Simulation summary

Calculations on fluorite-type PtAl2 in Fm-3m with WC yield a bulk modulus of 132 GPa.